[LAK on r²SCAN geometries] a-In–Ga–Zn–O with cation ratio In:Ga:Zn = 2:3:1, In atom (bonded to 4 O; to 5 O without the defect; 2.45 Å from the defect) at an O vacancy holding one H (charge +1; as H on metal; the missing O was bonded to 3 In and 1 Ga; nearest metals In at 2.3 Å, In at 2.4 Å, Ga at 2.4 Å, In at 2.5 Å and Ga at 2.8 Å) (remark: such values missed their lab check, which had only other elements; a learned potential made the glass; the sign means little, as η is near 1): quadrupole coupling C_Q of ¹¹⁵In = -75 MHz
[r2SCAN meta-GGA] amorphous indium-gallium oxide (1:5 In:Ga), In atom (bonded to 6 O at 2.11 to 2.35 Å), no defects, quench #8 (remark: such values missed their lab check, which had only other elements; a learned potential made the glass): quadrupole coupling C_Q of ¹¹⁵In = 174 MHz, field-gradient asymmetry η = 0.56
[r2SCAN meta-GGA] amorphous indium-gallium oxide (2:1 In:Ga), In atom (bonded to 6 O; 3.89 Å from the defect) at an O vacancy (charge 0; the missing O was bonded to 4 In; nearest metals In at 1.6 Å, In at 2.2 Å, In at 2.2 Å, In at 2.6 Å and In at 3.6 Å) (remark: such values missed their lab check, which had only other elements; a learned potential made the glass): quadrupole coupling C_Q of ¹¹⁵In = -115 MHz, field-gradient asymmetry η = 0.80
[HSE06 on r²SCAN geometries] amorphous indium-zinc oxide (2:1 In:Zn), In atom (bonded to 6 O; 3.86 Å from the defect) at interstitial H (charge -1; as a hydroxyl; nearest metals Zn at 2.5 Å, Zn at 2.6 Å, In at 2.7 Å, In at 2.8 Å and In at 2.9 Å) (remark: such values missed their lab check, which had only other elements; a learned potential made the glass; metals trap two of the electrons, and in HSE06 such forms are almost never as stable as charge +1; includes a lasting rearrangement of the glass): quadrupole coupling C_Q of ¹¹⁵In = -204 MHz
[HSE06 on r²SCAN geometries] a-In–Ga–Zn–O with cation ratio In:Ga:Zn = 10:1:1, In atom (neighbours O at 2.05, 2.07, 2.09, 2.18 and 2.42 Å; nearest metal In at 3.17 Å; 3.77 Å from the defect) at interstitial H (charge +1; as a hydroxyl; nearest metals In at 2.8 Å, Zn at 2.8 Å, In at 2.9 Å, Ga at 3.4 Å and In at 3.7 Å) (remark: such values missed their lab check, which had only other elements; a learned potential made the glass; includes a lasting rearrangement of the glass): quadrupole coupling C_Q of ¹¹⁵In = -163 MHz, field-gradient asymmetry η = 0.86
[r2SCAN meta-GGA] a-In–Ga–Zn–O with cation ratio In:Ga:Zn = 3:2:1, In atom (bonded to 5 O; to 6 O without the defect; 2.33 Å from the defect) at an O vacancy (charge +2; the missing O was bonded to 3 In and 1 Zn; nearest metals In at 2.3 Å, In at 2.3 Å, Zn at 2.5 Å, In at 2.5 Å and Ga at 3.4 Å) (remark: such values missed their lab check, which had only other elements; a learned potential made the glass; includes a lasting rearrangement of the glass): quadrupole coupling C_Q of ¹¹⁵In = 156 MHz, field-gradient asymmetry η = 0.30
[r2SCAN meta-GGA] amorphous indium-zinc oxide (1:3 In:Zn), In atom (bonded to 5 O at 2.10 to 2.20 Å), no defects, quench #7 (remark: such values missed their lab check, which had only other elements; a learned potential made the glass): quadrupole coupling C_Q of ¹¹⁵In = -85 MHz, field-gradient asymmetry η = 0.33
[r2SCAN meta-GGA] amorphous indium-gallium oxide (3:1 In:Ga), In atom (bonded to 4 O; 3.88 Å from the defect) at interstitial H (charge +1; as a hydroxyl; nearest metals Ga at 2.5 Å, In at 2.6 Å, In at 2.9 Å, In at 3.0 Å and In at 3.1 Å) (remark: such values missed their lab check, which had only other elements; a learned potential made the glass): quadrupole coupling C_Q of ¹¹⁵In = -248 MHz, field-gradient asymmetry η = 0.22
[HSE06 on r²SCAN geometries] a-In–Ga–Zn–O with cation ratio In:Ga:Zn = 1:2:1, In atom (bonded to 7 O at 2.17 to 2.59 Å), no defects, quench #7 (remark: such values missed their lab check, which had only other elements; a learned potential made the glass): quadrupole coupling C_Q of ¹¹⁵In = 158 MHz
[LAK on r²SCAN geometries] amorphous indium-gallium oxide (1:2 In:Ga), In atom (with a share of the trapped electrons; neighbours O at 2.12, 2.14, 2.20 and 2.27 Å; nearest metal In at 2.78 Å; 6.19 Å from the defect) at interstitial H (charge -1; as a hydroxyl; nearest metals Ga at 2.3 Å, Ga at 2.5 Å, Ga at 2.5 Å, Ga at 2.6 Å and In at 3.0 Å) (remark: such values missed their lab check, which had only other elements; a learned potential made the glass; metals trap two of the electrons, and in HSE06 such forms are almost never as stable as charge +1; includes a lasting rearrangement of the glass): quadrupole coupling C_Q of ¹¹⁵In = -273 MHz, field-gradient asymmetry η = 0.59
[LAK on r²SCAN geometries] amorphous In-Ga-Zn oxide (In:Ga:Zn = 2:1:2), In atom (bonded to 4 O and 1 H; to 5 O without the defect; 2.13 Å from the defect) at an O vacancy holding one H (charge +1; as H on metal; the missing O was bonded to 2 In and 1 Zn; nearest metals In at 2.0 Å, Zn at 2.1 Å, In at 2.1 Å, Zn at 2.9 Å and Ga at 3.6 Å) (remark: such values missed their lab check, which had only other elements; a learned potential made the glass; the sign means little, as η is near 1): quadrupole coupling C_Q of ¹¹⁵In = 219 MHz
[r2SCAN meta-GGA] amorphous indium-zinc oxide (5:1 In:Zn), In atom (bonded to 5 O; to 6 O without the defect; 2.44 Å from the defect) at an O vacancy (charge 0; the missing O was bonded to 3 In; nearest metals In at 2.3 Å, In at 2.3 Å, In at 2.4 Å, In at 2.8 Å and In at 3.2 Å) (remark: such values missed their lab check, which had only other elements; a learned potential made the glass): quadrupole coupling C_Q of ¹¹⁵In = 234 MHz, field-gradient asymmetry η = 0.41
[LAK on r²SCAN geometries] a-In–Ga–Zn–O with cation ratio In:Ga:Zn = 5:1:6, In atom (with a share of the trapped electrons; neighbours O at 2.13, 2.24, 2.32 and 2.38 Å; nearest metal In at 2.84 Å; 3.28 Å from the defect) at interstitial H (charge -1; as a hydroxyl; nearest metals In at 2.7 Å, Zn at 2.7 Å, Ga at 2.8 Å, Zn at 2.8 Å and Zn at 3.3 Å) (remark: such values missed their lab check, which had only other elements; a learned potential made the glass; it may ionize in a larger cell; metals trap two of the electrons, and in HSE06 such forms are almost never as stable as charge +1): quadrupole coupling C_Q of ¹¹⁵In = -321 MHz, field-gradient asymmetry η = 0.42
[r2SCAN meta-GGA] amorphous indium-gallium oxide (1:1 In:Ga), In atom (bonded to 6 O; 3.00 Å from the defect) at an O vacancy holding one H (charge -1; as H on metal; the missing O was bonded to 1 In and 2 Ga; nearest metals Ga at 1.6 Å, Ga at 1.6 Å, In at 2.3 Å, In at 3.4 Å and Ga at 3.6 Å) (remark: such values missed their lab check, which had only other elements; a learned potential made the glass; metals trap two of the electrons, and in HSE06 such forms are almost never as stable as charge +1): quadrupole coupling C_Q of ¹¹⁵In = -235 MHz, field-gradient asymmetry η = 0.38
[LAK on r²SCAN geometries] a-In–Ga–Zn–O with cation ratio In:Ga:Zn = 3:1:1, In atom (bonded to 5 O; 3.37 Å from the defect) at an O vacancy (charge +2; the missing O was bonded to 2 In and 1 Ga; nearest metals Ga at 1.7 Å, In at 2.1 Å, In at 2.3 Å, In at 3.2 Å and Ga at 3.3 Å) (remark: such values missed their lab check, which had only other elements; a learned potential made the glass): quadrupole coupling C_Q of ¹¹⁵In = -181 MHz
[r2SCAN meta-GGA] a-In–Ga–Zn–O with cation ratio In:Ga:Zn = 2:1:3, In atom (bonded to 6 O; to 5 O without the defect; 3.64 Å from the defect) at interstitial H (charge -1; as a hydroxyl; nearest metals Zn at 2.5 Å, Ga at 2.7 Å, Zn at 2.7 Å, In at 2.9 Å and In at 2.9 Å) (remark: such values missed their lab check, which had only other elements; a learned potential made the glass; it may ionize in a larger cell; metals trap two of the electrons, and in HSE06 such forms are almost never as stable as charge +1; includes a lasting rearrangement of the glass): quadrupole coupling C_Q of ¹¹⁵In = -171 MHz, field-gradient asymmetry η = 0.71